{"compound": "amorphous InGaZnO4 (a-InGaZnO4)", "system": "Zn atom (bonded to 4 O; 3.94 Å from the defect) at an O vacancy holding one H (charge +1; as H on metal; the missing O was bonded to 1 In and 3 Zn; nearest metals Zn at 1.8 Å, Zn at 2.0 Å, In at 2.2 Å, Zn at 2.6 Å and Ga at 3.3 Å)", "method": "LAK on r²SCAN geometries", "remark": "such values missed their lab check; a learned potential made the glass", "zinc-67 quadrupolar coupling C_Q [MHz]": 25.6}